Calculated properties

Cu2CdSiS4 (I-42m) was studied in hybrid DFT (HSE06), where its enthalpy of formation equals -0.7 eV atom⁻¹.

Fe5Al6 (Immm) was studied in DFT (r2SCAN), where its enthalpy of formation equals -0.2 eV atom⁻¹.

Experimentally, YP (Fm-3m) has a formation enthalpy of -73.7 kcal/mol (NaCl type). Within r2SCAN+rVV10, rock-salt yttrium phosphide is found to have an enthalpy of formation of -1.9 eV atom⁻¹.

La2Ag3Zn (Cm) was studied in DFT (r2SCAN), where its enthalpy of formation equals -0.3 eV atom⁻¹.

Within r2SCAN+rVV10, Pt2InTe3 (P-3m1) is found to have an enthalpy of formation of -0.5 eV atom⁻¹.

Sr5Si2Bi (I4/mcm) was studied in r2SCAN+rVV10, where its enthalpy of formation equals -0.7 eV atom⁻¹.

Within r2SCAN+rVV10, SnGeO4 (Cmmm) is found to have an enthalpy of formation of -1.9 eV atom⁻¹.

Li2SnN2 (P-3m1) was studied in hybrid DFT (HSE06), where its enthalpy of formation equals -0.3 eV atom⁻¹.

In experiments on MoC (P-6m2), the formation enthalpy is -8.4 kJ/mol (simple hexagonal, 298 K). Within DFT (r2SCAN), γ-MoC (P-6m2) is found to have an enthalpy of formation of -0.2 eV atom⁻¹.

Within r2SCANh, Cs2Se3 (Cmc2_1) is found to have an enthalpy of formation of -1.0 eV atom⁻¹.

InGa7As8 (F-43m) was studied in r2SCAN+rVV10, where its enthalpy of formation equals -0.4 eV atom⁻¹.

Experiment gives MgAl2O4 (Fd-3m) a formation enthalpy of -2299.1 kJ/mol (spinel, 298.15 K, about 15% inversion). Within PBE0, MgAl2O4 spinel (Fd-3m) is found to have an enthalpy of formation of -3.1 eV atom⁻¹.

LiFeSi2O6 pyroxene (C2/c) was studied in r2SCAN+U, where its enthalpy of formation equals -2.7 eV atom⁻¹.

Li4FeSbO6 (C2) was studied in r2SCAN+U, where its enthalpy of formation equals -2.1 eV atom⁻¹.

PdSe (palladium(II) selenide) (P4_2/m) was studied in DFT (r2SCAN), where its enthalpy of formation equals -0.4 eV atom⁻¹.

Within r2SCAN+U, Y2FeGaO6 (P2_1/c) is found to have an enthalpy of formation of -3.0 eV atom⁻¹.

Al8Si (I4/mmm) was studied in DFT (r2SCAN), where its enthalpy of formation equals 0.1 eV atom⁻¹.

Sc2TiN3 (Immm) was studied in DFT (r2SCAN), where its enthalpy of formation equals -2.1 eV atom⁻¹.

Measurements on KAlO2 (Pbca) find a formation enthalpy of -2.956 eV/atom (298 K). KAlO2 (potassium aluminate) (Fd-3m) was studied in DFT (r2SCAN), where its enthalpy of formation equals -2.7 eV atom⁻¹.

MnFe3Si4 (R3) was studied in DFT (r2SCAN), where its enthalpy of formation equals -0.3 eV atom⁻¹.

Cd4ZnO5 (R3m) was studied in DFT (r2SCAN), where its enthalpy of formation equals -1.2 eV atom⁻¹.

Within DFT (r2SCAN), K2CdGeS4 (C2) is found to have an enthalpy of formation of -1.0 eV atom⁻¹.

Nb3Cu2 (I4/mmm) was studied in r2SCAN+rVV10, where its enthalpy of formation equals 0.0 eV atom⁻¹.

L12 Pd3Sn (Pm-3m) was studied in DFT (r2SCAN), where its enthalpy of formation equals -0.5 eV atom⁻¹.

Within r2SCAN+rVV10, BiSb3S6 (Pmn21) is found to have an enthalpy of formation of -0.3 eV atom⁻¹.

LiTlZnSe2 (P3m1) was studied in DFT (r2SCAN), where its enthalpy of formation equals -0.9 eV atom⁻¹.

Within DFT (r2SCAN), SrPd2Al (Pmmn) is found to have an enthalpy of formation of -0.8 eV atom⁻¹.

As measured, In2Te5 (phase not stated) has a formation enthalpy of -175.3 kJ/mol (298.15 K). Within HSE06+D3, In2Te5 (diindium pentatelluride) (C2/c) is found to have an enthalpy of formation of -0.3 eV atom⁻¹.

Within r2SCANh, Cu2MgGeTe4 (I-42m) is found to have an enthalpy of formation of -0.4 eV atom⁻¹.

CaTm2O4 (Pnma) was studied in hybrid DFT (HSE06), where its enthalpy of formation equals -3.5 eV atom⁻¹.

Within r2SCAN+U, BaNiO3 (barium nickelate) (P6_3cm) is found to have an enthalpy of formation of -1.9 eV atom⁻¹.

Within DFT (r2SCAN), Ti2Te (C2/m) is found to have an enthalpy of formation of -0.6 eV atom⁻¹.